[rev-vdW-DF2] CO-precovered Mo(110) (9.1 CO per nm²) with adsorbed Mo(CH2CHCHCH2)3, lateral cell area: 1.75 nm² (remark: the program warned about an electronic state; includes a transfer of charge that depends on the cell, and is probably overstated): longest Mo-C bond length in the adsorbate = 2.52 Å, maximum C-C bond length within the adsorbate = 1.44 Å